Calculations on a Ga atom (neighbours O at 1.90, 1.91, 1.91 and 2.01 Å; H at 1.73 Å; nearest metal Zn at 3.05 Å; 1.73 Å from the defect) at an O vacancy holding one H (charge +1; as H on metal; the missing O was bonded to 3 In and 1 Ga; nearest metals Ga at 1.9 Å, In at 2.2 Å, In at 2.4 Å, In at 2.6 Å and Ga at 3.6 Å) in amorphous InGaZnO4 with DFT (r2SCAN) (remark: such values missed their lab check; a learned potential made the glass) yield a ⁷¹Ga quadrupolar coupling constant C_Q of 19.9 MHz and a quadrupole asymmetry parameter η of 0.20.